Calculated properties

Q: What does r²SCAN+U and HSE06 give for Ag₂VO₈P₂ (P2₁/c)?
A: The frequency of the strongest IR mode is 1058 cm^-1, the IR intensity of the most intense mode is 1337 km/mol, the infrared intensity sum is 10261 km/mol and the max. polar LO freq. is 1211 cm^-1.

Q: What does r²SCAN give for HfB₂O₅ (P2₁/c)?
A: The frequency of the strongest IR mode is 1121 cm^-1, the IR intensity of the most intense mode is 1193 km/mol, the infrared intensity sum is 8304 km/mol and the max. polar LO freq. is 1314 cm^-1.

Task: estimate the r²SCAN+rVV10 and r²SCAN result for In₂S₅ (Cc).
Answer: frequency of the strongest IR mode 197 cm^-1, IR intensity of the most intense mode 426 km/mol, infrared intensity sum 1822 km/mol and max. polar LO freq. 469 cm^-1

Q: What does r²SCAN give for Al₂Ba₃F₁₂ (Pnnm)?
A: The frequency of the strongest IR mode is 590 cm^-1, the IR intensity of the most intense mode is 698 km/mol, the infrared intensity sum is 4776 km/mol and the max. polar LO freq. is 701 cm^-1.

Q: What does r²SCAN+rVV10 and r²SCAN give for PdHg₂Rb₂Cl₈ (C2/m)?
A: The frequency of the strongest IR mode is 324 cm^-1, the IR intensity of the most intense mode is 324 km/mol, the infrared intensity sum is 955 km/mol and the max. polar LO freq. is 345 cm^-1.

Q: What does r²SCAN give for SnGa₄S₇ (Pc)?
A: The frequency of the strongest IR mode is 309 cm^-1, the IR intensity of the most intense mode is 450 km/mol, the infrared intensity sum is 3763 km/mol and the max. polar LO freq. is 408 cm^-1.

Q: What does r²SCAN give for MoY₂Ba₃O₉ (C2/c)?
A: The frequency of the strongest IR mode is 523 cm^-1, the IR intensity of the most intense mode is 2272 km/mol, the infrared intensity sum is 18300 km/mol and the max. polar LO freq. is 737 cm^-1.

Task: estimate the r²SCAN result for AgBiC₂O₆ (C2/c).
Answer: frequency of the strongest IR mode 1513 cm^-1, IR intensity of the most intense mode 3404 km/mol, infrared intensity sum 9291 km/mol and max. polar LO freq. 1626 cm^-1

Task: estimate the r²SCAN+rVV10 and r²SCAN result for ZnCd₄Te₅ (R3m).
Answer: frequency of the strongest IR mode 144 cm^-1, IR intensity of the most intense mode 579 km/mol, infrared intensity sum 1265 km/mol and max. polar LO freq. 189 cm^-1

Task: estimate the r²SCAN+rVV10 and r²SCAN result for AlYTe₃ (Ama2).
Answer: frequency of the strongest IR mode 336 cm^-1, IR intensity of the most intense mode 340 km/mol, infrared intensity sum 1376 km/mol and max. polar LO freq. 357 cm^-1

Task: estimate the r²SCAN result for K2B2S7 (C2/c).
Answer: frequency of the strongest IR mode 639 cm^-1, IR intensity of the most intense mode 670 km/mol, infrared intensity sum 1528 km/mol and max. polar LO freq. 749 cm^-1

Task: estimate the r²SCAN+rVV10 and r²SCAN result for SnBaTe₂ (P2₁/c).
Answer: frequency of the strongest IR mode 116 cm^-1, IR intensity of the most intense mode 93.7 km/mol, infrared intensity sum 650 km/mol and max. polar LO freq. 158 cm^-1

Task: estimate the r²SCAN result for Ga₂YLaO₆ (Pmc2₁).
Answer: frequency of the strongest IR mode 286 cm^-1, IR intensity of the most intense mode 1430 km/mol, infrared intensity sum 8519 km/mol and max. polar LO freq. 680 cm^-1

Q: What does r²SCAN and HSE06 give for TaMgF₆ (C2/m)?
A: The frequency of the strongest IR mode is 539 cm^-1, the IR intensity of the most intense mode is 606 km/mol, the infrared intensity sum is 2552 km/mol and the max. polar LO freq. is 669 cm^-1.

Task: estimate the r²SCAN result for Na3RhCl6 (P-31c).
Answer: frequency of the strongest IR mode 304 cm^-1, IR intensity of the most intense mode 319 km/mol, infrared intensity sum 1032 km/mol and max. polar LO freq. 325 cm^-1

Q: What does r²SCAN+U and HSE06 give for VMnLa₂O₆ (P2₁/c)?
A: The frequency of the strongest IR mode is 365 cm^-1, the IR intensity of the most intense mode is 1311 km/mol, the infrared intensity sum is 12492 km/mol and the max. polar LO freq. is 673 cm^-1.